Calculated properties

[PBEsol] Th3P4-type La₃Te₄, S dopant on a Te site (S_Te), 1 in 16: density of states within about 0.4 eV of the Fermi level = 0.751 states/eV per atom
[HSE06] HfTiP in #157, Zr dopant on a Hf site (Zr_Hf), 1 in 9: density of states within about 0.4 eV of the Fermi level = 0.605 states/eV per atom